DFT-PBEsol predicts that PbCl$_2$(110) surface [Fm-3m, cubic] (9.8 Å thick film) has an average nearest-neighbor distance of 2.768 angstrom, a film thickness t from the outermost nuclear positions of 7.545 angstrom and a closest atom–atom distance of 2.748 angstrom.

DFT-PBE gives Ni$_2$InSn(110) surface [Fm-3m, cubic] (9.0 Å thick film) an average nearest-neighbor distance of 2.674 angstrom, a film thickness t from the outermost nuclear positions of 7.239 angstrom and a closest atom–atom distance of 2.586 angstrom.